{"formula": "BeB2", "sg": "Cmcm", "xc": "DFT (PBEsol)", "thermal pressure coefficient at room temperature (PBEsol) [MPa/K]": 2.49}
{"formula": "BaPdH₃", "sg": "Pm3̄m", "xc": "BEEF-vdW", "V/N [Å³ per atom]": 13.0}
{"formula": "Pb₂ThO₄", "sg": "P4/mmm", "xc": "hybrid DFT (HSE06)", "net magnetic moment μ [μ_B/atom]": 0.00}
{"formula": "pyrite-type platinum diantimonide", "sg": "Pa3̄", "xc": "DFT (r2SCAN)", "mean absorption cross section per unit volume of a small sphere in water at wavelengths from 400 to 700 nm [μm² per μm³]": 7.0}
{"formula": "zinc tetracyanoplatinate", "sg": "Pccm", "xc": "DFT (r2SCAN)", "crystal density [g/cm3]": 3.25, "formation energy ΔEcp relative to the most competing phases [meV per atom]": 225, "energy of cohesion [eV per atom]": 5.58}
{"formula": "AgScSe₂", "sg": "R3̄m", "xc": "derived from perturbation theory for the dielectric response (r2SCAN)", "highest principal index of refraction": 3.12, "largest principal component of the Born dynamical charge on scandium [e]": 4.62}
{"formula": "LiSr₂ReO₆", "sg": "R3̄", "xc": "DFT (r2SCAN)", "computed Kane energy EP of the lowest direct interband transition [eV]": 0.00}
{"formula": "ErAlWO₆", "sg": "P312", "xc": "PBEsol, at 300 K with vibrations", "atomic volume at room temperature with phonon contributions (PBEsol) [Å³ per atom]": 11.60}